Calculated properties

With PBEsol ΔSCF on r2SCAN+rVV10 geometries, we obtain for a surface Zn atom (bonded to 3 O, and to N of the adsorbate; 1.2 Å below the adsorbate-free surface's top heavy atom; one of 2 alike) beside the adsorbed product of the step O-H* + Sn(tBu)(NMe2)3 → O-Sn(tBu)(NMe2)2* + HNMe2 on hydroxylated wurtzite ZnO(0001), with 5.6 bridging OH per nm² (coverage 0.92 per nm²) (remark: its lab check passed, but had no case like this; the slab has an unscreened polarization field; the slab's own field lowers the top's lines by roughly 0.2 eV against the substrate's; the product may have lower forms) an EB(Zn 2p3/2) − EB(substrate Zn 2p3/2) of 0.04 eV.